1. amorphous In-Zn-O with In:Zn = 1:1, O atom (bonded to 2 In and 1 Zn at 1.95 to 2.11 Å), undefected host, quenched structure no. 1: r2SCAN (remark: such values missed their lab check; a learned potential made the glass) ¹⁷O QCC (C_Q) 3.47 MHz, electric field gradient asymmetry parameter 0.80
2. decomposition of surface-bound BHF to surface-bound BH and fluorine adatom on W(110): optB88-vdW//rev-vdW-DF2 (remark: the same calculation in rev-vdW-DF2 missed its lab check) activation energy from the adsorbed reactant 1.06 eV
3. Si in Fd-3m, ordered alloy with C on 1 of 32 Si sites, neutral Si31C cell of symmetry I-43m, in shear on (111) along [11-2], other stresses relaxed: RPBE τ_true at shear strain γ = 21% 7.11 GPa, τ_true at shear strain γ = 24.5% 7.50 GPa, τ_true at shear strain γ = 28% 7.74 GPa, τ_true at shear strain γ = 31.5% 7.58 GPa, τ_true at shear strain γ = 35% 7.35 GPa
4. H₂O on unpassivated hexagonal La₂O₃(0001), molecular adsorption, coverage 0.83 nm⁻²: ωB97M-V//r2SCAN+rVV10 E_slab+ads − E_slab − E_ads,free -0.66 eV
5. isolated HfO₂(110) slab of 5 cation layers cleaved from the bulk polar orthorhombic Pmn21 phase, H₂O adsorbed on both surfaces at 2 per 47 Å² each, indexed to lattice parameters 3.4, 5.1 and 3.8 Å: one-shot HSE06 on r2SCAN+rVV10 orbitals and geometries (remark: not checked against measurements) formation energy relative to monoclinic P21/c bulk and gas-phase H₂O at 0 K 244.7 meV per cation, parent bulk phase energy with the monoclinic (P21/c) bulk set to zero 136.2 meV per cation
6. Gd-doped wurtzite Al₀.₇₅Sc₀.₂₅N with Gd on 4.17% of cation sites, fully relaxed, single Al₃₄Sc₁₂Gd₂N₄₈ SQS: r2SCAN+rVV10 average Born dynamical charge of N transverse to the c axis -2.74 e, mean Z*∥(N), parallel to c -2.88 e
7. BH2N(C(CH3)(NCH3))(CH3) adsorbed on Cu(111): rev-vdW-DF2 length of the C–C bond in the adsorbed state 1.51 angstrom
8. amorphous 1:3:2 indium-gallium-zinc oxide, Zn atom (neighbours O at 1.94, 1.97, 2.01 and 2.02 Å; nearest metal Ga at 3.17 Å; 5.7 Å from the defect) at an O vacancy holding one H (charge 0; as H on metal; the missing O was bonded to 1 In, 1 Ga and 2 Zn; nearest metals Ga at 1.6 Å, Zn at 1.9 Å, In at 2.6 Å, Zn at 2.6 Å and Zn at 3.6 Å): HSE06 on r2SCAN geometries (remark: not checked against measurements; a learned potential made the glass; it may ionize in a larger cell; the isotropic part lacks core polarization; this form is never the stable one in HSE06) isotropic ⁶⁷Zn hyperfine coupling constant 14.3 MHz, smallest-magnitude principal value of the ⁶⁷Zn hyperfine tensor 13.6 MHz, ⁶⁷Zn hyperfine tensor eigenvalue of second-largest magnitude 13.8 MHz, ⁶⁷Zn hyperfine principal value (largest in magnitude) 15.6 MHz
9. reduced-density amorphous InGaZnO₄ (ρ = 5.53 g cm⁻³), O atom (bonded to 4 In; 2.92 Å from the defect) at an O vacancy holding two H (charge 0; as two H on metals; the missing O was bonded to 2 In and 1 Zn; nearest metals In at 2.0 Å, Zn at 2.1 Å, In at 2.1 Å, Zn at 3.6 Å and Zn at 3.6 Å): r2SCAN (remark: such values missed their lab check; a learned potential made the glass) ¹⁷O QCC (C_Q) 1.91 MHz, electric field gradient asymmetry parameter 0.74
10. Nb₂CAs MAX phase: r2SCAN a 3.343 angstrom, unit-cell parameter c 11.884 angstrom; vs observed: a = 3.31, c = 11.9 Å (MAX phase)
11. clean Ru(0001), tetrakis(dimethylamido)hafnium adsorbed on a full inhibitor layer of iodoethane (bound by EtI → C2H4* + I* + ½ H2; 2.5 per nm²), 1.57 nm² periodic slab model: transition-state theory on rev-vdW-DF2//r2SCAN+rVV10 (remark: not checked against measurements; with estimated vibrations) Arrhenius parameter Ea of molecular desorption at 250 °C 0.70 eV, decadic logarithm of the molecular desorption rate constant in s⁻¹ at 150 °C 10.8, decadic logarithm of the molecular desorption rate constant in s⁻¹ at 250 °C 12.4
12. (100) face of β-ZrF₄, reaction Zr(NH3)2* + 4 F* → Zr vacancy + ZrF4(NH3)2(g) at a top Zr atom (originally bonded to 6 F), in-plane supercell area: 1.54 nm2: r2SCAN+rVV10 (remark: not checked against measurements) energy change on desorption of the etch product 4.32 eV
13. Pt at the Σ5 (310)[001] symmetric tilt grain boundary in bcc Mo, one solute atom per 0.78 nm²: PBEsol (remark: the same calculation in r2SCAN missed its lab check) lowest segregation energy, referenced to a substitutional site in bulk Mo (negative values favour segregation) -0.90 eV
14. the reaction CCHCHCHC* → CHCHCHC* + C* on Rh(111) precovered with 4.0 N per nm², 1.01 nm² cell: r2SCAN+rVV10//rev-vdW-DF2 (remark: the same calculation in rev-vdW-DF2 missed its lab check on clean surfaces' barriers; the layer rearranges into a higher form than its reference, and a lower one may exist; the slab's lower magnetic state isn't used) activation barrier for the back reaction starting from separately adsorbed products 0.88 eV
15. gaseous CoCl3, name: cobalt trichloride: r2SCAN-D4//ωB97X-D3(BJ) (remark: not checked against measurements) VIE 10.67 eV, vertical electron affinity 3.51 eV, adiabatic EA 3.75 eV
16. aluminum nitride, Niᵢ defect, defects with charge +2 and 2 unpaired electrons, no phonon scattering by free carriers, mean over crystal directions: HSE06 (partly with r2SCAN force constants) + T-matrix and Boltzmann transport (remark: the same calculation in r2SCAN missed its lab check on dopants that give free carriers; the defect's scattering is probably a little low; leaves out scattering by the defect's spin or reorientation) κ_lat(300 K) at a defect concentration of 1×10¹⁷ cm⁻³ 339 W/mK, lattice thermal conductivity at 300 K for a defect concentration of 1 × 10¹⁸ cm⁻³ 333 W/mK, lattice thermal conductivity at 300 K for a defect concentration of 1 × 10¹⁹ cm⁻³ 287 W/mK, κL at 300 K with 1 × 10²⁰ defects/cm³ 154 W/mK, κph (T = 300 K, n_def = 1 × 10²¹ cm⁻³) 52.0 W/mK
17. the gas-phase reaction AlH2(iPr-amd) → AlH(CH3CH(CH3)NC(CH2)NCH(CH3)CH3) + H2, iPr-amd: N,N'-diisopropylacetamidinate: PBE0-D3(BJ) (remark: not checked against measurements) ΔH_rxn at 298 K 165.9 kJ mol⁻¹, ΔS at 298 K and 1 bar 100 J/(mol K)
18. anatase TiO2 with 1 Pb for Ti and 2 Ta for Ti in 8 formula units, lowest arrangement found, stress-free, space group P2: r2SCAN+rVV10 (remark: not checked against measurements) effective coordination number of Ta 5.9, maximum Ta displacement from the ideal position 0.28 angstrom, average bond length at the Pb sites 2.495 angstrom, shortest Pb bond length 2.438 angstrom, effective coordination number of Pb 5.9, maximum Pb displacement from the ideal position 0.07 angstrom
19. Cu2O(100) with 5.6 bridging OH per nm² (a model of copper's native oxide), reaction HfCl4 → HfCl3* + Cl* at a full inhibitor layer of (dimethylamino)trimethylsilane (bound by SiMe3(NMe2) + H* → SiC3H9* + C2H7N; 2.8 per nm²), less one molecule per cell,, 1.43 nm² cell, gas at 10 Pa: transition-state theory on optB88-vdW//r2SCAN+rVV10 (remark: not checked against measurements; from a constrained structure, not a true saddle; the product can fall back, so it assumes a further step that takes 1 s; with estimated vibrations) log10 of the site-normalized net reaction rate in s⁻¹ at 150 °C, with competing channels neglected 2.1, log10 of the site-normalized net reaction rate in s⁻¹ at 250 °C, with competing channels neglected 2.0, log10 of the site-normalized net reaction rate in s⁻¹ at 350 °C, with competing channels neglected 0.9
20. amorphous 1:3:6 indium-gallium-zinc oxide, In atom (neighbours O at 2.09, 2.09, 2.13, 2.23 and 2.40 Å; nearest metal Zn at 3.02 Å; 5.68 Å from the defect) at an O vacancy (charge +1; the missing O was bonded to 1 Ga and 2 Zn; nearest metals Zn at 1.8 Å, Ga at 1.8 Å, Ga at 2.8 Å, Zn at 2.9 Å and Zn at 3.4 Å): LAK on r2SCAN geometries (remark: a learned potential made the glass; it may ionize in a larger cell; this form is never the stable one in HSE06) s-channel spin population in the atom's projector augmented-wave sphere 0.002 electrons, p component of the local spin magnetization in the PAW sphere 0.000 electrons, d spin density integrated over the atom's PAW sphere 0.000 electrons
21. the reaction CH2NCH* → CH2N* + CH* on Mo/Si-terminated tetragonal MoSi2(110): r2SCAN+rVV10//rev-vdW-DF2 (remark: not checked against measurements) reaction energy with each species adsorbed separately -1.52 eV
22. dissociation of gaseous InCl₂(NH₂) into InCl₂ and NH₂: B2GP-PLYP-D3(BJ)//ωB97X-D3(BJ) (remark: not checked against measurements) BDE at 0 K 2.88 eV
23. S on W's site in free-standing monolayer WS2 (2H) under 4% biaxial tension: HSE06 (remark: a charge is only barely stable; such values missed their lab check) charge-state transition level (0/-) referenced to the VBM 1.33 eV, charge-state transition level (0/-) under the CBM 0.05 eV, vacuum-referenced (0/-1) charge transition level -4.56 eV
24. isolated neutral He–V diatomic system, state: lowest found, energy reference: free atoms: scalar-relativistic r2SCAN (remark: not checked against measurements; r2SCAN's free V atom has a configuration that isn't the lowest in CCSD(T)) energy relative to the separated atoms at R = 1.6 Å 0.682 eV, energy relative to the separated atoms at R = 1.8 Å 0.303 eV, energy relative to the separated atoms at R = 2 Å 0.175 eV, energy relative to the separated atoms at R = 2.2 Å 0.122 eV, energy relative to the separated atoms at R = 2.4 Å 0.089 eV